Computed values

Formula & Symmetry & System & Functional & Result \\
\hline
ZnInGaO$_{4}$ & R3m & temperature: 300 & Boltzmann equation in PET-MAD, on a structure that the potential relaxed and DFT didn't & wave-like tunneling fraction of κ$_{L}$ at 300 K from the Boltzmann transport equation with a machine learning potential 2 %; relative weight of the four-phonon channel in the scattering of phonons that carry heat, from MLIP-based Boltzmann transport at 300 K 5 %; phonon mean free path at 50% cumulative lattice thermal conductivity at 300 K (BTE, machine-learning potential) 116.9 nm \\
SrMoO4 & I41/amd & temperature: 300 & Boltzmann equation in PET-MAD, on a structure that the potential relaxed and DFT didn't & wave-like tunneling fraction of κ$_{L}$ at 300 K from the Boltzmann transport equation with a machine learning potential 12 %; relative weight of the four-phonon channel in the scattering of phonons that carry heat, from MLIP-based Boltzmann transport at 300 K 23 %; phonon mean free path at 50% cumulative lattice thermal conductivity at 300 K (BTE, machine-learning potential) 11.4 nm \\
Ba$_{2}$LaSbO$_{6}$ & R$\bar{3}$ & temperature: 300 & Boltzmann equation in PET-MAD, on a structure that the potential relaxed and DFT didn't & wave-like tunneling fraction of κ$_{L}$ at 300 K from the Boltzmann transport equation with a machine learning potential 23 %; relative weight of the four-phonon channel in the scattering of phonons that carry heat, from MLIP-based Boltzmann transport at 300 K 21 %; phonon mean free path at 50% cumulative lattice thermal conductivity at 300 K (BTE, machine-learning potential) 2.2 nm \\
ScNiP & F$\bar{4}$3m & temperature: 300 & Boltzmann equation in PET-MAD, on a structure that the potential relaxed and DFT didn't & wave-like tunneling fraction of κ$_{L}$ at 300 K from the Boltzmann transport equation with a machine learning potential 2 %; relative weight of the four-phonon channel in the scattering of phonons that carry heat, from MLIP-based Boltzmann transport at 300 K 7 %; phonon mean free path at 50% cumulative lattice thermal conductivity at 300 K (BTE, machine-learning potential) 21.7 nm \\
CuZn$_{3}$RhO$_{5}$ & R3m & temperature: 300 & Boltzmann equation in PET-MAD, on a structure that the potential relaxed and DFT didn't & wave-like tunneling fraction of κ$_{L}$ at 300 K from the Boltzmann transport equation with a machine learning potential 1 %; relative weight of the four-phonon channel in the scattering of phonons that carry heat, from MLIP-based Boltzmann transport at 300 K 12 %; phonon mean free path at 50% cumulative lattice thermal conductivity at 300 K (BTE, machine-learning potential) 65.9 nm \\
Na5LaW4O16 & I41/a & temperature: 300 & Boltzmann equation in PET-MAD, on a structure that the potential relaxed and DFT didn't & wave-like tunneling fraction of κ$_{L}$ at 300 K from the Boltzmann transport equation with a machine learning potential 38 %; relative weight of the four-phonon channel in the scattering of phonons that carry heat, from MLIP-based Boltzmann transport at 300 K 12 %; phonon mean free path at 50% cumulative lattice thermal conductivity at 300 K (BTE, machine-learning potential) 15.0 nm; MLIP lattice thermal conductivity in the a direction at 300 K from the phonon BTE 1.01 W/m·K; κ$_{lat}$ along the b axis at 300 K from the phonon Boltzmann equation with a machine-learned potential 1.01 W/m·K; c-axis lattice thermal conductivity at 300 K from the Boltzmann transport equation with a machine-learned potential 1.06 W/m·K \\
CsRb$_2$Li$_3$Sb$_2$ (cesium rubidium lithium antimonide) & R-3m & temperature: 300 & Boltzmann equation in PET-MAD, on a structure that the potential relaxed and DFT didn't & wave-like tunneling fraction of κ$_{L}$ at 300 K from the Boltzmann transport equation with a machine learning potential 19 %; relative weight of the four-phonon channel in the scattering of phonons that carry heat, from MLIP-based Boltzmann transport at 300 K 16 %; phonon mean free path at 50% cumulative lattice thermal conductivity at 300 K (BTE, machine-learning potential) 2.3 nm \\
NaAlSiP$_{2}$ & P3m1 & temperature: 300 & Boltzmann equation in PET-MAD, on a structure that the potential relaxed and DFT didn't & wave-like tunneling fraction of κ$_{L}$ at 300 K from the Boltzmann transport equation with a machine learning potential 1 %; relative weight of the four-phonon channel in the scattering of phonons that carry heat, from MLIP-based Boltzmann transport at 300 K 14 %; phonon mean free path at 50% cumulative lattice thermal conductivity at 300 K (BTE, machine-learning potential) 15.3 nm \\
SrRh2O4 & P2/m & temperature: 300, grain: 20 & Boltzmann equation in PET-MAD, on a structure that the potential relaxed and DFT didn't & wave-like tunneling fraction of κ$_{L}$ at 300 K from the Boltzmann transport equation with a machine learning potential 1 %; relative weight of the four-phonon channel in the scattering of phonons that carry heat, from MLIP-based Boltzmann transport at 300 K 5 %; phonon mean free path at 50% cumulative lattice thermal conductivity at 300 K (BTE, machine-learning potential) 21.7 nm; average lattice thermal conductivity at 300 K for a grain size of 20 nm (BTE, machine-learning potential) 7.25 W/m·K \\
trigonal Zn$_2$KON & P3m1 & temperature: 300 & Boltzmann equation in PET-MAD, on a structure that the potential relaxed and DFT didn't & wave-like tunneling fraction of κ$_{L}$ at 300 K from the Boltzmann transport equation with a machine learning potential 2 %; relative weight of the four-phonon channel in the scattering of phonons that carry heat, from MLIP-based Boltzmann transport at 300 K 8 %; phonon mean free path at 50% cumulative lattice thermal conductivity at 300 K (BTE, machine-learning potential) 14.4 nm \\
AgIn$_{5}$Te$_{8}$ & P$\bar{4}$2m & temperature: 300 & Boltzmann equation in PET-MAD, on a structure that the potential relaxed and DFT didn't & wave-like tunneling fraction of κ$_{L}$ at 300 K from the Boltzmann transport equation with a machine learning potential 4 %; relative weight of the four-phonon channel in the scattering of phonons that carry heat, from MLIP-based Boltzmann transport at 300 K 14 %; phonon mean free path at 50% cumulative lattice thermal conductivity at 300 K (BTE, machine-learning potential) 51.7 nm \\
CsKNaPO$_{4}$ & P2$_{1}$/m & temperature: 300 & Boltzmann equation in PET-MAD, on a structure that the potential relaxed and DFT didn't & wave-like tunneling fraction of κ$_{L}$ at 300 K from the Boltzmann transport equation with a machine learning potential 23 %; relative weight of the four-phonon channel in the scattering of phonons that carry heat, from MLIP-based Boltzmann transport at 300 K 15 %; phonon mean free path at 50% cumulative lattice thermal conductivity at 300 K (BTE, machine-learning potential) 8.3 nm \\
In$_{7}$GeIrO$_{7}$ & R3m & temperature: 300 & Boltzmann equation in PET-MAD, on a structure that the potential relaxed and DFT didn't & wave-like tunneling fraction of κ$_{L}$ at 300 K from the Boltzmann transport equation with a machine learning potential 5 %; relative weight of the four-phonon channel in the scattering of phonons that carry heat, from MLIP-based Boltzmann transport at 300 K 10 %; phonon mean free path at 50% cumulative lattice thermal conductivity at 300 K (BTE, machine-learning potential) 88.7 nm \\
Sr3GaN3 & P63/m & temperature: 300 & Boltzmann equation in PET-MAD, on a structure that the potential relaxed and DFT didn't & wave-like tunneling fraction of κ$_{L}$ at 300 K from the Boltzmann transport equation with a machine learning potential 3 %; relative weight of the four-phonon channel in the scattering of phonons that carry heat, from MLIP-based Boltzmann transport at 300 K 5 %; phonon mean free path at 50% cumulative lattice thermal conductivity at 300 K (BTE, machine-learning potential) 44.6 nm \\
Li2BeGeO4 & Pmn21 & temperature: 300 & Boltzmann equation in PET-MAD, on a structure that the potential relaxed and DFT didn't & wave-like tunneling fraction of κ$_{L}$ at 300 K from the Boltzmann transport equation with a machine learning potential 1 %; relative weight of the four-phonon channel in the scattering of phonons that carry heat, from MLIP-based Boltzmann transport at 300 K 3 %; phonon mean free path at 50% cumulative lattice thermal conductivity at 300 K (BTE, machine-learning potential) 75.9 nm \\
TbAuTe$_{2}$ & P2$_{1}$2$_{1}$2$_{1}$ & temperature: 300 & Boltzmann equation in PET-OMat, on a structure that the potential relaxed and DFT didn't & wave-like tunneling fraction of κ$_{L}$ at 300 K from the Boltzmann transport equation with a machine learning potential 12 %; relative weight of the four-phonon channel in the scattering of phonons that carry heat, from MLIP-based Boltzmann transport at 300 K 9 %; phonon mean free path at 50% cumulative lattice thermal conductivity at 300 K (BTE, machine-learning potential) 22.0 nm \\
NaRhO$_{2}$ & R$\bar{3}$m & temperature: 300 & Boltzmann equation in PET-MAD, on a structure that the potential relaxed and DFT didn't & wave-like tunneling fraction of κ$_{L}$ at 300 K from the Boltzmann transport equation with a machine learning potential 0.0 %; relative weight of the four-phonon channel in the scattering of phonons that carry heat, from MLIP-based Boltzmann transport at 300 K 10 %; phonon mean free path at 50% cumulative lattice thermal conductivity at 300 K (BTE, machine-learning potential) 68.3 nm \\
KScBr2F2 & P4/mmm & temperature: 300 & Boltzmann equation in PET-MAD, on a structure that the potential relaxed and DFT didn't & wave-like tunneling fraction of κ$_{L}$ at 300 K from the Boltzmann transport equation with a machine learning potential 7 %; relative weight of the four-phonon channel in the scattering of phonons that carry heat, from MLIP-based Boltzmann transport at 300 K 16 %; phonon mean free path at 50% cumulative lattice thermal conductivity at 300 K (BTE, machine-learning potential) 4.8 nm \\
scheelite-type BaWO$_{4}$ & - & temperature: 300 & Boltzmann equation in PET-MAD, on a structure that the potential relaxed and DFT didn't & wave-like tunneling fraction of κ$_{L}$ at 300 K from the Boltzmann transport equation with a machine learning potential 9 %; relative weight of the four-phonon channel in the scattering of phonons that carry heat, from MLIP-based Boltzmann transport at 300 K 12 %; phonon mean free path at 50% cumulative lattice thermal conductivity at 300 K (BTE, machine-learning potential) 18.6 nm \\
Li$_{3}$Cu$_{3}$N$_{2}$ & R32 & temperature: 300 & Boltzmann equation in PET-MAD, on a structure that the potential relaxed and DFT didn't & wave-like tunneling fraction of κ$_{L}$ at 300 K from the Boltzmann transport equation with a machine learning potential 7 %; relative weight of the four-phonon channel in the scattering of phonons that carry heat, from MLIP-based Boltzmann transport at 300 K 9 %; phonon mean free path at 50% cumulative lattice thermal conductivity at 300 K (BTE, machine-learning potential) 11.6 nm \\
CaYPS & P4/mmm & temperature: 300 & Boltzmann equation in PET-MAD, on a structure that the potential relaxed and DFT didn't & wave-like tunneling fraction of κ$_{L}$ at 300 K from the Boltzmann transport equation with a machine learning potential 1 %; relative weight of the four-phonon channel in the scattering of phonons that carry heat, from MLIP-based Boltzmann transport at 300 K 11 %; phonon mean free path at 50% cumulative lattice thermal conductivity at 300 K (BTE, machine-learning potential) 27.9 nm \\
RbSrBiO$_{3}$ & P$\bar{3}$m1 & temperature: 300 & Boltzmann equation in PET-MAD, on a structure that the potential relaxed and DFT didn't & wave-like tunneling fraction of κ$_{L}$ at 300 K from the Boltzmann transport equation with a machine learning potential 24 %; relative weight of the four-phonon channel in the scattering of phonons that carry heat, from MLIP-based Boltzmann transport at 300 K 35 %; phonon mean free path at 50% cumulative lattice thermal conductivity at 300 K (BTE, machine-learning potential) 3.9 nm \\
K2CaOsO6 & Fm-3m & temperature: 300 & Boltzmann equation in PET-MAD, on a structure that the potential relaxed and DFT didn't & wave-like tunneling fraction of κ$_{L}$ at 300 K from the Boltzmann transport equation with a machine learning potential 5 %; relative weight of the four-phonon channel in the scattering of phonons that carry heat, from MLIP-based Boltzmann transport at 300 K 31 %; phonon mean free path at 50% cumulative lattice thermal conductivity at 300 K (BTE, machine-learning potential) 30.0 nm \\
La$_{2}$ZnO$_{2}$Te$_{2}$ & P$\bar{4}$m2 & temperature: 300, grain: 20 & Boltzmann equation in PET-MAD, on a structure that the potential relaxed and DFT didn't & wave-like tunneling fraction of κ$_{L}$ at 300 K from the Boltzmann transport equation with a machine learning potential 2 %; relative weight of the four-phonon channel in the scattering of phonons that carry heat, from MLIP-based Boltzmann transport at 300 K 8 %; phonon mean free path at 50% cumulative lattice thermal conductivity at 300 K (BTE, machine-learning potential) 28.6 nm; average lattice thermal conductivity at 300 K for a grain size of 20 nm (BTE, machine-learning potential) 2.07 W/m·K \\